Calculated properties

- Li3TaS4 (I-42m): r2SCAN+rVV10 density 3.21 g/cm3, decomposition energy (negative if stable) 48 meV per atom, energy of cohesion 4.53 eV/atom